We ran PBEsol on r2SCAN geometries on the recoil ejection of SiBr from the surface of initially clean Si(100)-p(2×2) (asymmetric dimers) with 1.7 Br/nm² added (center-of-mass impulse on SiBr along the outward normal, with its Si atom 2.08 Å below the highest atom and 3 Si-Si bonds to the substrate, cell area 1.18 nm², T = 0 K) (remark: the same calculation in r2SCAN missed its lab check on differences between elements' cohesive energies) and found that its energy cost of removing a neutral SiBr group with both fragment and surface held rigid is 5.86 eV.